Relaxed structures from a DFT study of RuOF4 adsorbed on Ru(0001) precovered with 5.9 CH3 per nm²

They can include metastable forms and reference structures, such as a clean host or a free molecule. Learned potentials proposed many of the starting structures, and made any amorphous part.

A slab (C6F4H18ORu65), relaxed in rev-vdW-DF2 with the first 32 atoms held:
94
Lattice="10.8425 0 0 -5.4212 9.3898 0 0 0 22.5" pbc="T T F"
Ru 0 1.565 6
Ru 2.711 1.565 6
Ru 5.421 1.565 6
Ru 8.132 1.565 6
Ru -1.355 3.912 6
Ru 1.355 3.912 6
Ru 4.066 3.912 6
Ru 6.777 3.912 6
Ru -2.711 6.26 6
Ru 0 6.26 6
Ru 2.711 6.26 6
Ru 5.421 6.26 6
Ru -4.066 8.607 6
Ru -1.355 8.607 6
Ru 1.355 8.607 6
Ru 4.066 8.607 6
Ru 1.355 0.783 8.138
Ru 4.066 0.783 8.138
Ru 6.777 0.783 8.138
Ru 9.487 0.783 8.138
Ru 0 3.13 8.138
Ru 2.711 3.13 8.138
Ru 5.421 3.13 8.138
Ru 8.132 3.13 8.138
Ru -1.355 5.477 8.138
Ru 1.355 5.477 8.138
Ru 4.066 5.477 8.138
Ru 6.777 5.477 8.138
Ru -2.711 7.825 8.138
Ru 0 7.825 8.138
Ru 2.711 7.825 8.138
Ru 5.421 7.825 8.138
Ru 4.066 3.912 10.209
Ru -0.009 1.551 10.274
Ru 2.731 1.572 10.304
Ru 5.433 1.561 10.283
Ru 8.13 1.551 10.298
Ru -1.356 3.897 10.292
Ru 1.371 3.907 10.285
Ru 6.797 3.921 10.259
Ru 0.014 6.242 10.267
Ru 2.699 6.238 10.27
Ru -2.719 6.257 10.264
Ru 5.438 6.254 10.26
Ru -4.062 8.608 10.252
Ru -1.35 8.61 10.271
Ru 1.351 8.615 10.252
Ru 4.066 8.62 10.255
Ru 1.35 0.783 12.322
Ru 0.036 3.109 12.327
Ru 5.394 3.229 12.288
Ru -1.362 5.506 12.322
Ru 4.067 5.519 12.312
Ru -2.683 7.8 12.316
Ru -0.04 7.755 12.307
Ru 2.73 7.809 12.301
Ru 5.388 7.813 12.311
Ru 4.025 0.733 12.381
Ru 6.818 0.699 12.397
Ru 9.478 0.785 12.379
Ru 8.059 3.108 12.37
Ru 1.346 5.477 12.389
Ru 6.77 5.483 12.371
Ru 2.684 3.081 12.459
O 4.296 3.374 13.929
C -1.35 7.116 14.033
C 4.044 7.062 14.014
C 1.427 2.34 14.064
H 1.343 1.233 14.314
Ru 5.463 1.798 14.341
H 0.425 2.789 14.341
F 7.298 2.769 14.374
H 3.153 7.612 14.417
H 4.932 7.626 14.406
H -2.256 7.654 14.427
F 6.633 0.115 14.488
F 3.804 0.688 14.495
C 9.506 0.863 14.514
C 1.35 5.476 14.533
C 6.765 5.5 14.508
H -1.373 6.1 14.492
H 4.062 6.079 14.53
H -0.485 7.657 14.487
H 2.124 2.711 14.834
H 8.623 0.346 14.902
H 10.416 0.384 14.903
H 9.457 1.9 14.873
H 5.897 4.938 14.879
H 0.465 4.952 14.922
H 2.248 4.963 14.908
H 7.667 4.997 14.88
H 1.341 6.503 14.924
H 6.736 6.527 14.898
F 5.463 2.018 16.238

A slab (C6F4H18ORu65), relaxed in rev-vdW-DF2 with the first 32 atoms held:
94
Lattice="10.8425 0 0 -5.4212 9.3898 0 0 0 22.5" pbc="T T F"
Ru 0 1.565 6
Ru 2.711 1.565 6
Ru 5.421 1.565 6
Ru 8.132 1.565 6
Ru -1.355 3.912 6
Ru 1.355 3.912 6
Ru 4.066 3.912 6
Ru 6.777 3.912 6
Ru -2.711 6.26 6
Ru 0 6.26 6
Ru 2.711 6.26 6
Ru 5.421 6.26 6
Ru -4.066 8.607 6
Ru -1.355 8.607 6
Ru 1.355 8.607 6
Ru 4.066 8.607 6
Ru 1.355 0.783 8.138
Ru 4.066 0.783 8.138
Ru 6.777 0.783 8.138
Ru 9.487 0.783 8.138
Ru 0 3.13 8.138
Ru 2.711 3.13 8.138
Ru 5.421 3.13 8.138
Ru 8.132 3.13 8.138
Ru -1.355 5.477 8.138
Ru 1.355 5.477 8.138
Ru 4.066 5.477 8.138
Ru 6.777 5.477 8.138
Ru -2.711 7.825 8.138
Ru 0 7.825 8.138
Ru 2.711 7.825 8.138
Ru 5.421 7.825 8.138
Ru -1.355 3.916 10.229
Ru 4.072 3.911 10.206
Ru -1.346 8.6 10.245
Ru -0.005 1.553 10.258
Ru 2.735 1.583 10.278
Ru 5.422 1.587 10.28
Ru 8.143 1.558 10.267
Ru 1.372 3.908 10.274
Ru 6.747 3.914 10.303
Ru -2.719 6.263 10.269
Ru 0.012 6.257 10.26
Ru 2.695 6.265 10.252
Ru 5.422 6.27 10.277
Ru -4.077 8.592 10.271
Ru 1.377 8.603 10.294
Ru 4.079 8.607 10.297
Ru 4.072 0.712 12.313
Ru 1.379 0.814 12.306
Ru 6.761 0.837 12.332
Ru -0.047 3.147 12.304
Ru 8.177 3.158 12.299
Ru 3.991 5.404 12.275
Ru -1.354 5.452 12.301
Ru -0.017 7.828 12.329
Ru -2.638 7.851 12.313
Ru 9.48 0.797 12.382
Ru 2.685 3.079 12.392
Ru 1.345 5.463 12.37
Ru 6.826 5.467 12.375
Ru 2.76 7.767 12.361
Ru 5.459 7.915 12.409
Ru 5.451 3.099 12.523
O 4.402 4.356 13.909
C -1.464 3.992 14.033
C -1.377 8.476 14.097
C 1.974 2.069 14.207
H 6.622 1.008 14.319
C 6.08 2.017 14.281
Ru 5.144 6.188 14.341
H 1.645 0.993 14.352
H -1.415 5.055 14.399
F 3.385 7.28 14.365
C 9.383 0.807 14.524
H -0.621 3.45 14.502
H 8.451 3.596 14.493
F 6.947 5.344 14.498
C 1.381 5.477 14.513
H -2.263 7.936 14.519
H -0.479 7.953 14.513
F 5.949 8.062 14.496
H 4.032 0.094 14.559
H 2.934 2.134 14.747
H 1.238 2.678 14.745
H -0.437 0.879 14.914
H 8.79 1.641 14.915
H 5.155 1.844 14.851
H 6.716 2.696 14.866
H 2.352 5.095 14.854
H 1.281 6.51 14.874
H 3.536 9.253 14.879
H 0.588 4.872 14.96
F 4.932 6.042 16.234

A slab (C6F4H18ORu65), relaxed in rev-vdW-DF2 with the first 32 atoms held:
94
Lattice="10.8425 0 0 -5.4212 9.3898 0 0 0 22.5" pbc="T T F"
Ru 0 1.565 6
Ru 2.711 1.565 6
Ru 5.421 1.565 6
Ru 8.132 1.565 6
Ru -1.355 3.912 6
Ru 1.355 3.912 6
Ru 4.066 3.912 6
Ru 6.777 3.912 6
Ru -2.711 6.26 6
Ru 0 6.26 6
Ru 2.711 6.26 6
Ru 5.421 6.26 6
Ru -4.066 8.607 6
Ru -1.355 8.607 6
Ru 1.355 8.607 6
Ru 4.066 8.607 6
Ru 1.355 0.783 8.138
Ru 4.066 0.783 8.138
Ru 6.777 0.783 8.138
Ru 9.487 0.783 8.138
Ru 0 3.13 8.138
Ru 2.711 3.13 8.138
Ru 5.421 3.13 8.138
Ru 8.132 3.13 8.138
Ru -1.355 5.477 8.138
Ru 1.355 5.477 8.138
Ru 4.066 5.477 8.138
Ru 6.777 5.477 8.138
Ru -2.711 7.825 8.138
Ru 0 7.825 8.138
Ru 2.711 7.825 8.138
Ru 5.421 7.825 8.138
Ru 2.694 1.562 10.245
Ru 5.445 1.576 10.2
Ru 4.079 3.916 10.245
Ru 8.128 1.546 10.267
Ru 0.001 1.561 10.293
Ru -1.331 3.898 10.262
Ru 1.346 3.914 10.259
Ru 6.778 3.892 10.267
Ru -2.704 6.275 10.273
Ru 0.01 6.256 10.286
Ru 2.705 6.253 10.274
Ru 5.426 6.27 10.256
Ru -4.055 8.593 10.295
Ru -1.356 8.603 10.275
Ru 1.336 8.618 10.31
Ru 4.085 8.594 10.273
Ru 1.414 0.778 12.345
Ru 9.452 0.77 12.316
Ru 4.082 0.854 12.25
Ru 5.402 3.131 12.324
Ru 2.744 3.152 12.306
Ru 8.139 3.174 12.32
Ru -1.376 5.409 12.315
Ru 4.086 5.437 12.323
Ru 6.81 5.448 12.305
Ru 2.706 7.822 12.311
Ru 0.003 3.08 12.382
Ru 1.359 5.473 12.374
Ru -2.765 7.785 12.424
Ru 0.021 7.778 12.396
Ru 5.413 7.772 12.365
Ru 6.815 0.755 12.459
O 5.213 1.115 13.868
C 8.092 4.628 14.04
C 8.055 0.083 14.105
C 4.146 3.912 14.061
H 9.101 0.434 14.345
F 2.139 0.665 14.376
H 3.266 3.317 14.426
H 2.622 8.383 14.379
Ru -1.474 9.017 14.364
C -0.055 2.789 14.507
H 5.023 3.429 14.546
H 8.1 3.615 14.512
H 4.05 4.928 14.51
H -1.875 5.181 14.464
H 7.195 5.154 14.454
C 1.452 5.553 14.516
F -2.719 7.434 14.544
C 5.283 7.612 14.499
F 0.16 7.911 14.508
H 7.41 0.554 14.867
H -0.815 2.076 14.852
H 0.92 2.435 14.87
H -0.277 3.767 14.948
H 1.789 4.593 14.917
H 0.45 5.769 14.903
H 2.123 6.346 14.873
H 6.005 6.883 14.883
H 4.284 7.341 14.866
H 5.571 8.599 14.894
F -1.448 9.378 16.241

A slab (C6F4H18ORu65), relaxed in rev-vdW-DF2 with the first 32 atoms held:
94
Lattice="10.8425 0 0 -5.4212 9.3898 0 0 0 22.5" pbc="T T F"
Ru 0 1.565 6
Ru 2.711 1.565 6
Ru 5.421 1.565 6
Ru 8.132 1.565 6
Ru -1.355 3.912 6
Ru 1.355 3.912 6
Ru 4.066 3.912 6
Ru 6.777 3.912 6
Ru -2.711 6.26 6
Ru 0 6.26 6
Ru 2.711 6.26 6
Ru 5.421 6.26 6
Ru -4.066 8.607 6
Ru -1.355 8.607 6
Ru 1.355 8.607 6
Ru 4.066 8.607 6
Ru 1.355 0.783 8.138
Ru 4.066 0.783 8.138
Ru 6.777 0.783 8.138
Ru 9.487 0.783 8.138
Ru 0 3.13 8.138
Ru 2.711 3.13 8.138
Ru 5.421 3.13 8.138
Ru 8.132 3.13 8.138
Ru -1.355 5.477 8.138
Ru 1.355 5.477 8.138
Ru 4.066 5.477 8.138
Ru 6.777 5.477 8.138
Ru -2.711 7.825 8.138
Ru 0 7.825 8.138
Ru 2.711 7.825 8.138
Ru 5.421 7.825 8.138
Ru -2.709 6.268 10.229
Ru 0.007 6.254 10.245
Ru -4.065 8.611 10.24
Ru -0.013 1.563 10.268
Ru 2.71 1.579 10.253
Ru 5.424 1.576 10.252
Ru 8.144 1.572 10.278
Ru -1.38 3.908 10.273
Ru 1.375 3.904 10.271
Ru 4.069 3.91 10.29
Ru 6.781 3.919 10.314
Ru 2.718 6.261 10.276
Ru 5.422 6.25 10.29
Ru -1.352 8.597 10.251
Ru 1.377 8.592 10.26
Ru 4.061 8.608 10.262
Ru 1.362 0.75 12.321
Ru 4.097 0.748 12.29
Ru 6.761 0.729 12.304
Ru -0.019 3.168 12.313
Ru -1.301 5.494 12.307
Ru 1.319 5.466 12.317
Ru -2.735 7.846 12.297
Ru -0.004 7.869 12.309
Ru 5.456 7.868 12.32
Ru 9.498 0.8 12.388
Ru 2.676 3.072 12.364
Ru 5.33 3.077 12.388
Ru 8.128 3.127 12.433
Ru 4.08 5.472 12.362
Ru 6.798 5.582 12.364
Ru 2.713 7.793 12.371
C -0.067 9.261 14.037
C -0.115 4.785 14.051
C -3.985 8.647 14.051
O 7.994 3.279 14.337
F 4.511 5.308 14.396
H 1.405 0.266 14.52
H 4.458 0.388 14.456
H 6.232 0.423 14.451
C 9.588 0.951 14.522
F 5.308 2.573 14.473
C 2.465 2.876 14.488
H -0.215 3.752 14.455
Ru 6.395 4.215 14.454
H 0.802 5.216 14.513
H -0.986 5.335 14.492
F 7.396 5.927 14.454
C 2.676 7.564 14.5
H -3.069 8.144 14.452
H 6.01 8.065 14.486
H -0.051 8.247 14.509
H 1.457 2.621 14.839
H 1.988 6.779 14.845
H 8.589 1.206 14.897
H -0.567 1.736 14.865
H 3.169 2.133 14.882
H 2.762 3.86 14.883
H 3.677 7.296 14.859
H 2.37 8.52 14.939
H 4.484 9.382 14.945
F 6.123 4.425 16.326

A slab (C6F4H18ORu65), relaxed in rev-vdW-DF2 with the first 32 atoms held:
94
Lattice="10.8425 0 0 -5.4212 9.3898 0 0 0 22.5" pbc="T T F"
Ru 0 1.565 6
Ru 2.711 1.565 6
Ru 5.421 1.565 6
Ru 8.132 1.565 6
Ru -1.355 3.912 6
Ru 1.355 3.912 6
Ru 4.066 3.912 6
Ru 6.777 3.912 6
Ru -2.711 6.26 6
Ru 0 6.26 6
Ru 2.711 6.26 6
Ru 5.421 6.26 6
Ru -4.066 8.607 6
Ru -1.355 8.607 6
Ru 1.355 8.607 6
Ru 4.066 8.607 6
Ru 1.355 0.783 8.138
Ru 4.066 0.783 8.138
Ru 6.777 0.783 8.138
Ru 9.487 0.783 8.138
Ru 0 3.13 8.138
Ru 2.711 3.13 8.138
Ru 5.421 3.13 8.138
Ru 8.132 3.13 8.138
Ru -1.355 5.477 8.138
Ru 1.355 5.477 8.138
Ru 4.066 5.477 8.138
Ru 6.777 5.477 8.138
Ru -2.711 7.825 8.138
Ru 0 7.825 8.138
Ru 2.711 7.825 8.138
Ru 5.421 7.825 8.138
Ru -1.341 3.909 10.219
Ru 4.075 3.898 10.225
Ru -1.335 8.609 10.238
Ru -0.006 1.578 10.278
Ru 2.734 1.568 10.259
Ru 5.441 1.578 10.265
Ru 8.156 1.553 10.283
Ru 1.339 3.905 10.278
Ru 6.744 3.911 10.309
Ru -2.709 6.258 10.268
Ru -0.004 6.272 10.267
Ru 2.719 6.264 10.256
Ru 5.42 6.259 10.279
Ru -4.07 8.582 10.271
Ru 1.371 8.613 10.294
Ru 4.093 8.609 10.299
Ru 1.391 0.743 12.286
Ru 4.036 0.729 12.306
Ru 6.753 0.829 12.345
Ru 2.68 3.112 12.299
Ru 8.19 3.129 12.288
Ru 4.007 5.376 12.297
Ru -1.339 5.467 12.294
Ru 1.338 5.523 12.316
Ru 0.047 7.784 12.348
Ru 2.776 7.784 12.339
Ru -2.634 7.857 12.305
Ru 9.488 0.78 12.394
Ru 6.823 5.464 12.374
Ru 5.452 7.893 12.42
Ru 0.066 3.144 12.523
Ru 5.45 3.103 12.54
C -1.362 3.914 14.019
O 4.453 4.386 13.963
C -2.561 9.321 14.044
H 8.415 3.537 14.191
H 6.568 0.988 14.329
C 6.058 2.013 14.298
H 2.543 2.948 14.29
C 1.41 3.08 14.272
H -1.468 5.029 14.251
C 0.526 6.976 14.276
H 1.133 6.031 14.394
Ru 5.179 6.175 14.358
F 3.333 7.101 14.385
H -2.591 8.252 14.404
H 1.934 0.379 14.464
C 9.32 0.748 14.533
F 7.025 5.404 14.498
F 5.827 8.098 14.514
H 3.722 0.388 14.576
H -0.419 6.795 14.809
H 1.131 7.719 14.816
H 10.337 0.81 14.941
H 8.721 1.578 14.922
H 5.127 1.868 14.863
H 1.05 2.22 14.854
H 6.716 2.671 14.883
H -0.858 3.53 14.917
H 1.26 3.996 14.86
H 3.469 9.187 14.868
F 5.01 6.053 16.257
